crystal & space group & system & functional & remark & result \\
\hline
ScZr5N6 & C2/m & (010) surface, 4.8 Å film & r²SCAN & - & surface energy 3.1 J/m² \\
Sn2PtS5Se & - & neutral Sn vacancy (next to 5 S and 1 Se) in a sheet, 27-atom cell & HSE12 & - & calculated widest gap near the Fermi level 1.496 eV; calculated gap between filled and empty levels 1.496 eV \\
Ag$_3$PS$_3$ & R3c & - & r²SCAN & - & hole mass (harmonic mean over directions) 0.566 m_e \\
FePdNi$_4$(110) & C2/m & 12.8 Å thick layer & HSE06 & - & calculated band gap 0.0 eV \\
InAlB2N4 & Pm & neutral B vacancy (site 1 of 2), 32-atom cell, from the pure elements & HSE06 & doubtful: it includes the strain energy of another functional's geometry & formation energy 7.0 eV \\
Sr$_2$IrZn$_7$ & P$\bar{4}$m2 & - & HSE06 & - & density of states within about 0.4 eV of the Fermi level 0.377 states/eV per atom \\
ScGa2AlO6 & C2/c & - & r²SCAN & - & calculated smallest direct gap 3.975 eV \\
NaTaBr$_6$ & C2/m & 2D sheet, 1 layer thick & vdW-DF-cx & - & hole mass (harmonic mean over directions) 2.202 m_e \\
Y$_4$Co$_4$InGa & C2 & - & vdW-DF-cx & - & net magnetic moment 0.1 μB per atom \\
Na3Ba3SbBi2 & P31m & neutral Bi interstitial, 27-atom cell & B1WC & - & largest spin moment on one atom 0.156 μB \\
Mg3RhAg & Cmcm & neutral Mg vacancy (next to 2 Ag, 9 Mg and 3 Rh), 30-atom cell & r²SCAN & - & density of states within about 0.4 eV of the Fermi level 0.391 states/eV per atom \\
Sc$_4$PSe$_2$S & P2/m & P$_{\mathrm{Se}}$[0] center (site 1 of 2), 32-atom host supercell & r2SCAN+SOC & - & density of states within about 0.4 eV of the Fermi level 0.443 states/eV per atom \\